First-principles data

Task: estimate the r2SCAN result for a (111) slab of Si3As2H6 (I-43m).
Answer: E_surf 0.02 J m⁻²

Q: What does r2SCAN+rVV10 give for a (20-1) slab of In2SbSe2 (C2/m)?
A: The E_surf is 0.47 J m⁻².